Computed values

Within LDA, the (100) surface plane of tetragonal HfO2 (film 3.5 angstroms in thickness) is found to have a surface energy σ of 1.25 J m⁻².
Within optB88-vdW, substitutional tin on the gallium site (Sn_{Ga}) in ordered In0.75Ga0.25Se [P3m1] (1 out of 4) (remark: doubtful: the moment doesn't fit the electron count, so bands are partly filled on this k-mesh) is found to have a total spin magnetic moment of the cell of 0.555 μB and a maximum local spin moment of 0.118 μB.
Within MACE-MPA-0 (machine-learned potential), the (110) surface plane of CsCl-type RhY (film 12.0 angstroms in thickness) is found to have a surface energy σ of 1.13 J m⁻².
Substitutional phosphorus on the oxygen site (P_{O}) in TeO2 [P4_32_12] (1 out of 16) was studied in PBE, where its a-axis length equals 5.082 Å, its cell parameter along the c axis equals 7.769 Å, its mean dopant–nearest-neighbour distance equals 2.484 Å and its per-atom volume change ΔV/V0 equals 6.101 %.
TaHf7C5 [Cm] was studied in PBEsol, where its average nearest-neighbor distance around Hf (CN = 3) equals 2.258 Å and its average nearest-neighbor distance around Ta (CN = 3) equals 2.177 Å.
Within PBE+D3(BJ), a nanosheet of CrTiI6 [R3] (3-layer) is found to have a total magnetic moment per atom of 0.50 μ_B/atom.
Within PBE+D3(BJ), the (110) surface plane of 3C-SiC [F-43m] (7.7 Å layer with hydrogen surface passivation) is found to have an EA of 3.08 eV.
The (11-20) surface plane of AlGaInAs3 [P3m1] (film 8.2 angstroms in thickness) was studied in LAK, where its VBM depth below vacuum equals 5.37 eV.
Cr substituting for Mo in NbMoS2Se2 [P-6m2] (1 in 4) was studied in rev-vdW-DF2, where its electronic DOS in a window of about ±0.4 eV centered on the Fermi energy equals 0.522 states/eV per atom.
SnPb4Se4Te [R3m] was studied in r²SCAN (remark: doubtful: it includes the strain energy of another functional's geometry), where its formation energy equals -0.60 eV atom⁻¹.
Within HSEsol, the (100) surface plane of ScBaO2I [Cmcm] (film 9.1 angstroms in thickness) is found to have an EA of 3.78 eV.
Within PBE, the (110) surface plane of ordered Sc0.5In0.5N [P4/mmm] (film 9.1 angstroms in thickness) (remark: doubtful: it includes the strain energy of another functional's geometry) is found to have a surface energy σ of 0.81 J m⁻².